At the r2SCAN+rVV10 level, the reaction SiH2(g) + H* → SiH3* (insertion in a surface bond) at a surface Si atom on (2×1) phase of H-covered Si(001) (in-plane supercell area 2.36 nm²) shows an interatomic distance of the newly created Si-Si bond in the reaction product of 2.34 angstrom and a Si-H bond length of the newly formed bond in the product of 1.49 angstrom.